First-principles data

Crystal	Symmetry	Case	Method	Remark	Result
WC	P-6m2, #187	WC structure, under uniaxial compressive stress along [10-10]	r²SCAN	not checked against measurements; in r2SCAN an instability sets in before the peak	compressive σ_ideal (Cauchy stress, first peak) 109.5 GPa; compressive ε_eng at σ_peak 16 %; ratio of theoretical strength to Young's modulus (σ_th/E) 0.171
BAs	F-43m, #216	[110] compression with full transverse and shear relaxation	RPBE	not checked against measurements	compressive σ_ideal (Cauchy stress, first peak) 71.6 GPa; compressive ε_eng at σ_peak 18 %